DFT results

Within r2SCAN, the (11-20) surface of RbAmO2F2 [R-3m] (8.5 Å film) is found to have an E_vac − E_VBM of 3.91 eV.
Substitutional rhenium on the mercury site (Re_{Hg}) in wurtz-stannite Cu₂HgSiS₄ (sublattice concentration 1/4) was studied in PBEsol (remark: doubtful: the cell isn't fully relaxed), where its total spin moment per cell equals 0.926 μB and its max. atomic spin moment m_s equals 0.316 μB.